Simulation summary

Formula; Symmetry; Case; Functional; Result
K2NiF4-type rubidium tetrachlorocadmate; -; n-type conduction; r2SCAN+SOC; "thermopower S with 1e+18 carriers/cm³ at 900 K -573 μV K⁻¹; thermopower S with 1e+19 carriers/cm³ at 900 K -376 μV K⁻¹; thermopower S with 1e+20 carriers/cm³ at 900 K -192 μV K⁻¹"
Ba8SrSb6; R-3; -; r2SCAN+rVV10 and r2SCAN; "frequency ω of the strongest infrared-active mode 113 cm⁻¹; infrared intensity I_IR of the strongest IR-active phonon 833 km/mol; IR intensity summed over all modes 2800 km/mol; frequency of the highest polar LO mode 141 cm⁻¹"
Al2BaS2Se2; Cccm; -; r2SCAN and r2SCAN+rVV10; static dielectric constant 7.8
FeAs2O6; C2/m; -; r2SCAN+U; "phonon cut-off frequency ν_max 777 cm⁻¹; maximum longitudinal phonon frequency at the Gamma point 758 cm⁻¹; ⟨ω_ph⟩ 439 cm⁻¹; Debye temp. (from avg. phonon frequency) 842 K; width of the widest forbidden frequency range between phonon bands 0 cm⁻¹; vibrational zero-point energy 81.6 meV per atom"